Simulation summary

Ge3C [P63mc, hexagonal], ε_biax = +0.75% in the (0001) plane
functional: GGA-PBE
mean atomic volume: 18.0 Å³ per atom

ordered Si2.5Ge0.5C2 [R3m, rhombohedral]
functional: PET-OMAD-S (machine-learned potential)
remark: without LO-TO splitting
highest optical phonon frequency at Γ: 867 cm-1

WTe2, isolated sheet, in-plane strain: +1%, biaxial
functional: PET-OMAD-S (machine-learned potential)
lowest zone-center optical phonon frequency (negative if imaginary): 118.9 cm-1

Sn2SO, isolated sheet, in-plane strain: -1%, biaxial
functional: HSE06@PBE
calculated lowest direct bandgap: 2.052 eV